First-principles data

Task: estimate the r2SCAN + Landauer transport result for Mn occupying Ru sites at a symmetric tilt boundary in CsCl-type RuAl (Σ = 5, boundary plane (310), tilt axis [001]) (solute concentration per unit boundary area: 3.55 nm⁻²) (remark: this method missed its lab check on pure metals' clean boundaries; what a magnetic solute adds depends strongly on the functional; may not be converged).
Answer: RA_↑ 4.72 fΩ m² and specific resistance of the spin-down channel 4.61 fΩ m²

Task: estimate the r2SCAN + Landauer transport result for a Σ = 13 (320)[001] symmetrical tilt grain boundary decorated with cobalt in face-centred cubic Cu (sitting substitutionally on Cu positions, solute excess counted as 1.45 solute atoms per nm²) (remark: this method missed its lab check on pure metals' clean boundaries; the solute hardly binds there; the solute's site lies off the boundary plane; the functionals differ widely on the added resistance; what a magnetic solute adds depends strongly on the functional; may not be converged).
Answer: RA_↑ 0.240 fΩ m² and specific resistance of the spin-down channel 0.296 fΩ m²

Task: estimate the PBEsol + Landauer transport result for Co at the (10-11)[1-210] symmetric tilt grain boundary in hcp Ru (sitting substitutionally on Ru positions, solute excess counted as 7.6 solute atoms per nm²) (remark: the same calculation in r2SCAN missed its lab check on pure metals' clean boundaries; the functionals differ widely on the added resistance; what a magnetic solute adds depends strongly on the functional; the functionals differ on the solute's moment; may not be converged; its magnetic state is unsure).
Answer: RA_↑ 0.620 fΩ m² and specific resistance of the spin-down channel 0.620 fΩ m²

Task: estimate the r2SCAN + Landauer transport result for Ni at the Σ11 (113)[1-10] symmetric tilt grain boundary in fcc Rh (substituting for Rh, 8.35 solute atoms per nm²) (remark: this method missed its lab check on pure metals' clean boundaries; what a magnetic solute adds depends strongly on the functional; the functionals differ on the solute's moment; may not be converged).
Answer: RA_↑ 0.754 fΩ m² and specific resistance of the spin-down channel 0.594 fΩ m²